Calculated properties

crystal  method  remark  result
crystal of Cu$_2$O grown at anion share 1 and a temperature of 1100 °C, with lithium doping of 10^15 per cm³  Ours   (r2SCAN)  -  acceptor level 0.145 eV; log10 of the compensating charge per cm³ 17.31
magnesium-doped GaN with a dopant concentration of 10^15 cm⁻³, annealed at 920 °C after growth at 920 °C, an anion share of 1 and a hydrogen partial pressure of 10^0 bar  VASP (PBEsol with hybrid band edges)  hydrogen from H2 or its compound with the anion, whichever gives it the lower chemical potential  acceptor level 0.529 eV